CaFePN (P4/nmm, tetragonal), Na incorporated on the Ca sublattice (Na_Ca), 1 in 8 by r²SCAN => substitution energy 2.26 eV